compound	space group	case	functional	mean density of states in a window of roughly ±0.4 eV centred on E_F [states/eV per atom]
MoWTi2Se8	Imm2	antimony incorporated on the selenium sublattice (site 3 of 4), substitution level 1/16	HSE06+D3(BJ)	0.206